Computed values

KCdCrBr6 in P312, (0001) in-plane biaxial strain of -0.5% by DFT (PBEsol) -> computed band gap 1.63 eV
Zn4HgSeTe4 in P1, (001) in-plane biaxial strain of +2.4% by Stillinger-Weber (force field) -> volume per atom 28.8 Å³/atom
Ge2Si in I4/mmm, I4/mmm symmetry prior to optimization by DFT (r2SCAN) -> E_f 0.55 eV per atom
FeNiSe2 in Pnnm by MACE-MPA-0 (machine-learned potential) (remark: without LO-TO splitting) -> highest phonon wavenumber at q = 0 (without LO–TO splitting) 181 cm⁻¹
CH4N2Se in P21212, pressure: 3 GPa by N12 -> computed minimum direct energy gap 2.901 eV
NaVF3 in Imma by DFT (r2SCAN) -> net magnetic moment μ 0.60 μB per atom
Fe9Al8In4 in P1, +1.5% biaxial strain in the (100) plane by DFT (PBEsol) -> volume per atom 14.6 Å³/atom
AlGaS2Te in Pmm2 by hybrid DFT (HSE06) -> E_f -0.84 eV per atom